First-principles data

Task: estimate the r2SCAN+rVV10 result for one Ne atom in amorphous Nb2O5 (at one cell's lowest site, centred 2.77 Å from the nearest atom of the undisturbed glass, closest contact Ne to O 2.82 Å) (remark: not checked against measurements; a learned potential made the glass).
Answer: solution energy (from the free gas, negative if bound) -0.17 eV and zero-point correction to the solution energy 0.02 eV

Q: What does HSE06-D3(BJ)//r2SCAN+rVV10 give for the reaction Al(OCH3)2* + F* + Si(CH3)3(OCH3)(g) → Al(OCH3)3* + SiF(CH3)3(g) at a top Al atom (originally bonded to 3 F and 3 O) on fluorinated (0001)-oriented alpha-phase Al2O3, fluorine areal density 10.2×10¹⁴ cm⁻² (in a rebuilt form of the surface, 1.37 nm² cell) (remark: not checked against measurements; the starting site has a lower form; the surface has many rebuilt forms, and lower ones may exist)?
A: The reaction energy of the ligand's uptake is -0.48 eV.